DFT results

hydroxylated (-111) face of monoclinic-phase HfO2 bearing 2.3 terminal and 2.3 bridging OH groups per square nanometer, surface Hf atom (bonded to 7 O; 2.2 Å below the surface's top heavy atom; one of 3 alike) by r2SCAN ΔSCF on r2SCAN+rVV10 geometries (remark: its lab check passed, but had no case like this; its calibration, in a metal, may not carry over; less sure for a transition metal in a compound) => core-level Hf 4f7/2 binding energy (from the vacuum level, calibrated to one measured line) 21.59 eV
amorphous SiO2 with 4.1 Si-CH3 per nm², Hf atom (bonded to 4 I, and to 2 O of the surface) of intact adsorbed HfI4, coverage 0.69 per nm² by r2SCAN ΔSCF on r2SCAN+rVV10 geometries (remark: its lab check passed, but had no case like this; one small patch, and a learned potential made the glass; its calibration, in a metal, may not carry over; at best metastable, as a reacted form is lower; less sure for a transition metal in a compound) => core-level Hf 4f7/2 binding energy (from the vacuum level of the adsorbate-free surface, calibrated to one measured line) 21.79 eV